Q: What does r2SCAN give for monoclinic PtNi<sub>2</sub>IrSc<sub>2</sub> (space group #12)?
A: The elastic Debye temperature is 354.1 K.

Task: estimate the SevenNet-l3i5 (machine-learned potential) result for BeGaSiN3 (space group Cc).
Answer: elastic Debye temperature 860.2 K

Task: estimate the HSE06 result for Ir2BiAsS2 (space group P21).
Answer: elastic Debye temperature 376.8 K

Task: estimate the r2SCAN result for tetragonal SnZrHf<sub>2</sub>O<sub>8</sub> (space group #111).
Answer: elastic Debye temperature 353.3 K

Q: What does PBEsol give for rhombohedral NiBaGe<sub>2</sub> (space group #166)?
A: The elastic Debye temperature is 284.8 K.

Task: estimate the HSE06 result for monoclinic BiAcLi<sub>2</sub>RbSb (space group #12).
Answer: elastic Debye temperature 189.6 K

Task: estimate the PET-OMat-S (machine-learned potential) result for Nb3CoC4 (space group Pm-3m).
Answer: elastic Debye temperature 707.3 K

Task: estimate the HSE06 result for monoclinic Mg<sub>6</sub>Te<sub>5</sub>Se (space group #12).
Answer: elastic Debye temperature 304.4 K

Task: estimate the r2SCAN result for monoclinic Ga<sub>2</sub>PdSrSi (space group #5).
Answer: elastic Debye temperature 308.9 K

Task: estimate the PBEsol result for monoclinic Y<sub>5</sub>SiSe<sub>5</sub> (space group #12).
Answer: elastic Debye temperature 321.6 K

Task: estimate the r2SCAN result for monoclinic Bi<sub>3</sub>GaAl<sub>2</sub>Cd<sub>3</sub>Te<sub>3</sub> (space group #8).
Answer: elastic Debye temperature 184.7 K

Task: estimate the PBEsol result for orthorhombic Al<sub>3</sub>W<sub>6</sub>NbTa<sub>2</sub> (space group #71).
Answer: elastic Debye temperature 257.4 K

Task: estimate the PBEsol result for monoclinic In<sub>2</sub>Cu<sub>3</sub>Pd<sub>4</sub> (space group #12).
Answer: elastic Debye temperature 261.6 K

Q: What does PET-MAD-S 1.6 (machine-learned potential) give for triclinic RaI<sub>3</sub>Br (space group #1)?
A: The elastic Debye temperature is 98.78 K.

Task: estimate the PBEsol result for HfZrCoSi2 (space group C2/m).
Answer: elastic Debye temperature 470.1 K

Task: estimate the PBEsol result for monoclinic VTi<sub>2</sub>C<sub>2</sub> (space group #12).
Answer: elastic Debye temperature 724.0 K

Q: What does PBEsol give for tetragonal HgCuAgSiS<sub>4</sub> (space group #82)?
A: The elastic Debye temperature is 254.4 K.

Task: estimate the PBEsol result for orthorhombic CoLaGe<sub>2</sub>Si (space group #42).
Answer: elastic Debye temperature 395.4 K

Q: What does SevenNet-0 (machine-learned potential) give for monoclinic Ir<sub>4</sub>Zn<sub>4</sub>Cr (space group #8)?
A: The elastic Debye temperature is 201.2 K.

Q: What does PET-OMAD-S (machine-learned potential) give for Ta2Re5 (space group C2/m)?
A: The elastic Debye temperature is 302.8 K.

Q: What does MACE-MPA-0 (machine-learned potential) give for tetragonal NpYH<sub>4</sub> (space group #123)?
A: The elastic Debye temperature is 340.6 K.

Q: What does PET-OMat-S (machine-learned potential) give for cubic ReRbKBr<sub>6</sub> (space group #216) (remark: not the ground state)?
A: The elastic Debye temperature is 105.0 K.

Q: What does MACE-MPA-0 (machine-learned potential) give for orthorhombic InMn<sub>5</sub>Ti<sub>3</sub> (space group #44)?
A: The elastic Debye temperature is 370.6 K.

Task: estimate the MACE-MPA-0 (machine-learned potential) result for rhombohedral AlScLa<sub>2</sub>O<sub>6</sub> (space group #148).
Answer: elastic Debye temperature 490.7 K